Calculated properties

* NbP (space group I4_1md), substrate-free layer, 0.66 nm thick, parallel to the (112) plane, 6 atomic planes, asymmetric terminations, Nb-terminated upper surface with an ordered array of 3.4 O adatoms per nm², 300 K, current parallel to [1-10]: r²SCAN (remark: not checked against measurements) width-normalized ballistic conductance at ΔEF = -0.2 eV 1.56 G₀/nm, width-normalized ballistic conductance at ΔEF = -0.1 eV 1.70 G₀/nm, width-normalized ballistic conductance at ΔEF = +0.1 eV 1.90 G₀/nm, width-normalized ballistic conductance at ΔEF = +0.2 eV 2.44 G₀/nm
* RuSi (space group Pm-3m), free-standing 1.86 nm thick (110) film, 9 atomic layers, 300 K, current along [001]: RPBE on rescaled r2SCAN geometries (remark: not checked against measurements) width-normalized ballistic conductance at ΔEF = -0.2 eV 16.1 G₀/nm, width-normalized ballistic conductance at ΔEF = -0.1 eV 16.5 G₀/nm, width-normalized ballistic conductance at ΔEF = +0.1 eV 15.2 G₀/nm, width-normalized ballistic conductance at ΔEF = +0.2 eV 13.4 G₀/nm
* AsNb (space group I4_1md), substrate-free layer, 1.13 nm thick, parallel to the (112) plane, 10 atomic planes, asymmetric terminations, Nb-terminated upper surface with an ordered array of 3.2 O adatoms per nm², 300 K, current parallel to [11-1]: PBEsol on rescaled r2SCAN geometries (remark: not checked against measurements; functionals differ widely on its moments) ballistic conductance divided by width (Gb/W) 2.62 G₀/nm, ballistic conductance per unit cross-sectional area 0.180 ×10¹⁵ S/m², ballistic G/A as a fraction of the bulk value 5.54, conductivity ratio σ/σ_bulk assuming equal, constant relaxation times 3.12, ballistic conductance relative to the clean film along the same crystal direction 0.926
* Al3Ir (space group P63/mmc), free-standing 0.46 nm thick (10-10) film, 4 atomic layers, both faces Al-terminated, 300 K, current along [0001]: PBEsol + non-self-consistent spin-orbit coupling on rescaled r2SCAN geometries (remark: not checked against measurements; partly reconstructed from the ideal cut) width-normalized ballistic conductance at ΔEF = -0.2 eV 2.58 G₀/nm, width-normalized ballistic conductance at ΔEF = -0.1 eV 2.66 G₀/nm, width-normalized ballistic conductance at ΔEF = +0.1 eV 3.25 G₀/nm, width-normalized ballistic conductance at ΔEF = +0.2 eV 3.04 G₀/nm
* Ru (space group P63/mmc), free-standing 0.68 nm thick (11-20) film, 5 atomic layers, with 5 H atoms/nm² adsorbed in an ordered layer on the top face, 300 K, current along [0001]: RPBE on rescaled r2SCAN geometries (remark: not checked against measurements; functionals differ widely on its moments) width-normalized ballistic conductance at ΔEF = -0.2 eV 9.16 G₀/nm, width-normalized ballistic conductance at ΔEF = -0.1 eV 8.87 G₀/nm, width-normalized ballistic conductance at ΔEF = +0.1 eV 8.35 G₀/nm, width-normalized ballistic conductance at ΔEF = +0.2 eV 9.31 G₀/nm
* Pt2Si (space group I4/mmm), substrate-free layer, 0.7 nm thick, parallel to the (001) plane, 5 atomic layers thick, Si-terminated top and bottom, current in the [110] direction at 300 K: RPBE on rescaled r2SCAN geometries (remark: not checked against measurements) width-normalized ballistic conductance at ΔEF = -0.2 eV 5.59 G₀/nm, width-normalized ballistic conductance at ΔEF = -0.1 eV 5.84 G₀/nm, width-normalized ballistic conductance at ΔEF = +0.1 eV 6.09 G₀/nm, width-normalized ballistic conductance at ΔEF = +0.2 eV 6.10 G₀/nm
* Si2V (space group P6_222), substrate-free layer, 0.41 nm thick, parallel to the (10-11) plane, 9-layer slab, Si-terminated on both sides, outermost Si–Si interlayer spacing 0.60 Å before relaxation, transport along [1-210] at 300 K: PBEsol on rescaled r2SCAN geometries (remark: not checked against measurements; very sensitive to the Fermi level) width-normalized ballistic conductance at ΔEF = -0.2 eV 2.23 G₀/nm, width-normalized ballistic conductance at ΔEF = -0.1 eV 2.17 G₀/nm, width-normalized ballistic conductance at ΔEF = +0.1 eV 1.99 G₀/nm, width-normalized ballistic conductance at ΔEF = +0.2 eV 2.24 G₀/nm
* HfSi2 (space group Cmcm), substrate-free layer, 1.89 nm thick, parallel to the (110) plane, 32-layer slab, Si-terminated on both sides, outermost Si–Si interlayer spacing 0.38 Å before relaxation, transport along [1-10] at 300 K: PBEsol + non-self-consistent spin-orbit coupling on rescaled r2SCAN geometries (remark: not checked against measurements) width-normalized ballistic conductance at ΔEF = -0.2 eV 3.58 G₀/nm, width-normalized ballistic conductance at ΔEF = -0.1 eV 3.93 G₀/nm, width-normalized ballistic conductance at ΔEF = +0.1 eV 3.88 G₀/nm, width-normalized ballistic conductance at ΔEF = +0.2 eV 3.66 G₀/nm
* NiSi (space group Pnma), substrate-free layer, 1.11 nm thick, parallel to the (001) plane, 16-atomic-layer slab, both surfaces Si-terminated, unrelaxed spacing of 0.59 Å to the subsurface Ni layer, ordered Cl adlayer (5.9 atoms/nm²) on the top surface, T = 300 K, transport along [010]: RPBE on rescaled r2SCAN geometries (remark: not checked against measurements) ballistic conductance divided by width (Gb/W) 8.39 G₀/nm, ballistic conductance per unit cross-sectional area 0.574 ×10¹⁵ S/m², ballistic G/A as a fraction of the bulk value 1.02, conductivity ratio σ/σ_bulk assuming equal, constant relaxation times 0.870, ballistic conductance relative to the clean film along the same crystal direction 1.10
* Al3Hf (space group I4/mmm), substrate-free layer, 0.23 nm thick, parallel to the (112) plane, D022 structure, 1 atomic layer, 300 K, transport direction [11-1]: PBEsol on rescaled r2SCAN geometries (remark: not checked against measurements; the relaxation wasn't fully converged; functionals differ widely on its moments) width-normalized ballistic conductance at ΔEF = -0.2 eV 3.00 G₀/nm, width-normalized ballistic conductance at ΔEF = -0.1 eV 3.20 G₀/nm, width-normalized ballistic conductance at ΔEF = +0.1 eV 3.48 G₀/nm, width-normalized ballistic conductance at ΔEF = +0.2 eV 2.14 G₀/nm
* CTa (space group Fm-3m), substrate-free layer, 0.67 nm thick, parallel to the (100) plane, conduction along [001] at 300 K, 3 atomic planes thick: PBEsol + non-self-consistent spin-orbit coupling on rescaled r2SCAN geometries (remark: not checked against measurements) width-normalized ballistic conductance at ΔEF = -0.2 eV 6.51 G₀/nm, width-normalized ballistic conductance at ΔEF = -0.1 eV 7.36 G₀/nm, width-normalized ballistic conductance at ΔEF = +0.1 eV 7.81 G₀/nm, width-normalized ballistic conductance at ΔEF = +0.2 eV 7.97 G₀/nm
* AlNb3 (space group Pm-3n), substrate-free layer, 0.2 nm thick, parallel to the (100) plane, 1-atomic-layer film, top and bottom Al/Nb-terminated, 300 K, current along whichever in-plane ⟨100⟩ axis conducts less: r²SCAN (remark: not checked against measurements; magnetic here, unlike the bulk, perhaps spuriously; functionals differ widely on its moments; another spin state competes) width-normalized ballistic conductance at ΔEF = -0.2 eV 0.830 G₀/nm, width-normalized ballistic conductance at ΔEF = -0.1 eV 1.62 G₀/nm, width-normalized ballistic conductance at ΔEF = +0.1 eV 2.88 G₀/nm, width-normalized ballistic conductance at ΔEF = +0.2 eV 3.72 G₀/nm
* Co (space group Fm-3m), free-standing 4 nm thick (111) film, 20 atomic layers, 300 K, current along [10-1]: r2SCAN on rescaled PBEsol geometries (remark: not checked against measurements; a lower magnetic state may have been missed) ballistic conductance divided by width (Gb/W) 59.4 G₀/nm, ballistic conductance per unit cross-sectional area 1.13 ×10¹⁵ S/m², ballistic G/A as a fraction of the bulk value 0.873, conductivity ratio σ/σ_bulk assuming equal, constant relaxation times 0.861, majority-spin ballistic conductance fraction G_maj/(G_maj + G_min) 50 %
* PTa (space group I4_1md), substrate-free layer, 2.85 nm thick, parallel to the (001) plane, thickness: 20 atomic layers, termination: asymmetric (Ta on top), temperature: 300 K, transport axis: in-plane <100> with the higher conductance: RPBE on rescaled r2SCAN geometries (remark: not checked against measurements; functionals differ widely on its moments) ballistic conductance divided by width (Gb/W) 9.29 G₀/nm, ballistic conductance per unit cross-sectional area 0.251 ×10¹⁵ S/m², ballistic G/A as a fraction of the bulk value 4.98, conductivity ratio σ/σ_bulk assuming equal, constant relaxation times 3.82, majority-spin ballistic conductance fraction G_maj/(G_maj + G_min) 52 %
* Ir (space group Fm-3m), free-standing 3.11 nm thick (111) film, 14 atomic layers, with 7.8 F atoms/nm² adsorbed in an ordered layer on the top face, 300 K, current along [1-21]: RPBE on rescaled r2SCAN geometries (remark: not checked against measurements) ballistic conductance divided by width (Gb/W) 60.6 G₀/nm, ballistic conductance per unit cross-sectional area 1.49 ×10¹⁵ S/m², ballistic G/A as a fraction of the bulk value 0.756, conductivity ratio σ/σ_bulk assuming equal, constant relaxation times 0.592, ballistic conductance relative to the clean film along the same crystal direction 0.900
* Al2Sc (space group Fd-3m), free-standing 1.53 nm thick (111) film, 13 atomic layers, both faces Al-terminated and cut 1.64 Å above the next Sc layer, 300 K, current along [1-21]: r²SCAN (remark: not checked against measurements) ballistic conductance divided by width (Gb/W) 7.76 G₀/nm, ballistic conductance per unit cross-sectional area 0.394 ×10¹⁵ S/m², ballistic G/A as a fraction of the bulk value 0.720, conductivity ratio σ/σ_bulk assuming equal, constant relaxation times 0.623
* TaSi2 (space group P6222), free-standing 2.4 nm thick (0001) film, 11 atomic layers, 300 K, current along [10-10]: PBEsol on rescaled r2SCAN geometries (remark: not checked against measurements) width-normalized ballistic conductance at ΔEF = -0.2 eV 11.3 G₀/nm, width-normalized ballistic conductance at ΔEF = -0.1 eV 12.2 G₀/nm, width-normalized ballistic conductance at ΔEF = +0.1 eV 12.2 G₀/nm, width-normalized ballistic conductance at ΔEF = +0.2 eV 12.2 G₀/nm
* Ni (space group Fm-3m), free-standing 0.2 nm thick (111) film, 1 atomic layer, 300 K, current along [1-21]: RPBE on rescaled PBEsol geometries (remark: not checked against measurements) ballistic conductance divided by width (Gb/W) 6.88 G₀/nm, ballistic conductance per unit cross-sectional area 2.60 ×10¹⁵ S/m², ballistic G/A as a fraction of the bulk value 1.50, conductivity ratio σ/σ_bulk assuming equal, constant relaxation times 2.09, majority-spin ballistic conductance fraction G_maj/(G_maj + G_min) 22 %
* Pt (space group Fm-3m), substrate-free layer, 0.68 nm thick, parallel to the (111) plane, slab of 3 atomic layers, ordered O adlayer (7.5 atoms/nm²) on the top surface, 300 K, transport along [1-21]: RPBE on rescaled PBEsol geometries (remark: not checked against measurements) width-normalized ballistic conductance at ΔEF = -0.2 eV 10.4 G₀/nm, width-normalized ballistic conductance at ΔEF = -0.1 eV 8.60 G₀/nm, width-normalized ballistic conductance at ΔEF = +0.1 eV 9.54 G₀/nm, width-normalized ballistic conductance at ΔEF = +0.2 eV 9.08 G₀/nm
* Al2Cu (space group I4/mcm), substrate-free layer, 1.12 nm thick, parallel to the (101) plane, 18-atomic-layer slab, both surfaces Al-terminated, unrelaxed spacing of 0.34 Å to the subsurface Cu layer, ordered O adlayer (4.3 atoms/nm²) on the top surface, T = 300 K, transport along [010]: RPBE on rescaled r2SCAN geometries (remark: not checked against measurements) ballistic conductance divided by width (Gb/W) 7.59 G₀/nm, ballistic conductance per unit cross-sectional area 0.513 ×10¹⁵ S/m², ballistic G/A as a fraction of the bulk value 0.544, conductivity ratio σ/σ_bulk assuming equal, constant relaxation times 0.292
* OsSi (space group Pm-3m), substrate-free layer, 2.29 nm thick, parallel to the (110) plane, conduction along [001] at 300 K, 11 atomic planes thick: PBEsol on rescaled r2SCAN geometries (remark: not checked against measurements) ballistic conductance divided by width (Gb/W) 17.4 G₀/nm, ballistic conductance per unit cross-sectional area 0.590 ×10¹⁵ S/m², ballistic G/A as a fraction of the bulk value 1.33, conductivity ratio σ/σ_bulk assuming equal, constant relaxation times 0.941
* SiTa2 (space group I4/mcm), substrate-free layer, 0.73 nm thick, parallel to the (110) plane, 7-atomic-layer slab, both surfaces Ta-terminated, unrelaxed spacing of 0.75 Å to the subsurface Si layer, T = 300 K, transport along [1-1-1]: RPBE on rescaled r2SCAN geometries (remark: not checked against measurements) width-normalized ballistic conductance at ΔEF = -0.2 eV 6.16 G₀/nm, width-normalized ballistic conductance at ΔEF = -0.1 eV 5.20 G₀/nm, width-normalized ballistic conductance at ΔEF = +0.1 eV 5.93 G₀/nm, width-normalized ballistic conductance at ΔEF = +0.2 eV 5.61 G₀/nm
* PdSi (space group Pnma), substrate-free layer, 0.17 nm thick, parallel to the (010) plane, 1 monolayer, 300 K, transport along [001]: PBEsol + non-self-consistent spin-orbit coupling on rescaled r2SCAN geometries (remark: not checked against measurements; as cut, the layer is separate chains rather than a bonded sheet; partly reconstructed from the ideal cut) width-normalized ballistic conductance at ΔEF = -0.2 eV 2.72 G₀/nm, width-normalized ballistic conductance at ΔEF = -0.1 eV 2.57 G₀/nm, width-normalized ballistic conductance at ΔEF = +0.1 eV 1.41 G₀/nm, width-normalized ballistic conductance at ΔEF = +0.2 eV 0.897 G₀/nm
* Au (space group Fm-3m), substrate-free layer, 0.71 nm thick, parallel to the (111) plane, slab of 3 atomic layers, ordered H adlayer (6.8 atoms/nm²) on the top surface, 300 K, transport along [1-21]: PBEsol + non-self-consistent spin-orbit coupling on rescaled r2SCAN geometries (remark: not checked against measurements) ballistic conductance divided by width (Gb/W) 6.90 G₀/nm, ballistic conductance per unit cross-sectional area 0.756 ×10¹⁵ S/m², ballistic G/A as a fraction of the bulk value 0.855, conductivity ratio σ/σ_bulk assuming equal, constant relaxation times 0.621, ballistic conductance relative to the clean film along the same crystal direction 0.821